1. tetragonal Bi2O3 (space group P-42_1c), start: r²SCAN, carriers: electrons: G0W0 from r2SCAN, with spin-orbit coupling where it matters, averaged at 300 K, over all directions G0W0 avg. electron mass m* 0.37 m₀
2. Ba2GeO4 (space group C2/m): HSE06 hybrid DFT computed energy band gap 5.50 eV